DFT results

* Ba2Pd3AuSn4 in P-4m2: r²SCAN electric field gradient Vzz at Au 5.92 ×10²¹ V/m², asymmetry parameter of the electric field gradient at Au 0.00
* Rb3BiF7 in Cm: r²SCAN shortest Bi–F bond length 2.17 Å, shortest Rb–F bond length 2.70 Å
* K5AuP2 in P63/mmc: r2SCAN+rVV10 electric field gradient Vzz at Au -63.8 ×10²¹ V/m², asymmetry parameter of the electric field gradient at Au 0.00, Au quadrupolar coupling magnitude 844 MHz, highest Au NQR frequency 422 MHz
* IrPdZnIn in Pmmm: r²SCAN electric field gradient Vzz at Ir 11.5 ×10²¹ V/m², asymmetry parameter of the electric field gradient at Ir 0.18, Ir quadrupolar coupling magnitude 226 MHz, highest Ir NQR frequency 114 MHz
* Y3RhPt in P21/c: r²SCAN electric field gradient Vzz at Pt -23.5 ×10²¹ V/m², asymmetry parameter of the electric field gradient at Pt 0.33
* AgZnNi2F8 in C2/m: r2SCAN+U shifted to the HSE06 gap threshold energy for direct absorption of 10 per micrometer 3.17 eV
* V on top of a-SiO2: r²SCAN (remark: a learned potential made the glass; the effective work function missed its lab check) unrelaxed W_sep 2.557 J m-2
* BaAlCr2O8 in P1: r2SCAN+U net magnetization 0.08 μB per atom
* Y5Ir2Ag in I4/mcm: r²SCAN electric field gradient Vzz at Ir -13.2 ×10²¹ V/m², asymmetry parameter of the electric field gradient at Ir 0.51, Ir quadrupolar coupling magnitude 260 MHz, highest Ir NQR frequency 136 MHz
* A-site-ordered spinel CuInCr4Se8, neutral Cr monovacancy, Cr-rich regime: r²SCAN (remark: ends as In on Cr's site, 4.4 Å from a vacancy of In) change in net magnetisation -5.9 Bohr magnetons
* KAuO in I4/mmm: r²SCAN electric field gradient Vzz at Au -42.4 ×10²¹ V/m², asymmetry parameter of the electric field gradient at Au 0.16
* Fe3(AsO4)2(O2)4 in P-1: r2SCAN+U bulk modulus divided by modulus of rigidity 1.61, vl 4.52 km/s, transverse acoustic velocity 2.64 km/s, mean sound velocity vm 2.92 km/s, Debye temperature (ΘD) 377 K, κph,min 1.0 W m⁻¹ K⁻¹
* cubic Ge(110)/cubic AlP(110) heterojunction: r2SCAN+rVV10 with dielectric-dependent hybrid r2SCAN band edges (remark: this method missed its lab check) ΔEc (Ge relative to AlP) 0.02 eV
* MnGaIrO6 in C2/c, 193Ir Mössbauer spectrum: r²SCAN nuclear quadrupole splitting of Ir 1.88 mm/s, electric field gradient Vzz at Ir 11.0 ×10²¹ V/m², asymmetry parameter of the electric field gradient at Ir 0.84
* TiFeNiIr in Pmmm: r2SCAN + spin-orbit coupling magnetic anisotropy energy density 0.30 MJ/m³, magnetocrystalline energy 0.098 meV per magnetic atom
* RbMnSnBr5 in C2/c: r2SCAN + spin-orbit coupling orbital magnetic moment of manganese with spins along [1 0 0.20] 0.015 Bohr magnetons, Mn orbital moment for magnetization along the b axis 0.014 Bohr magnetons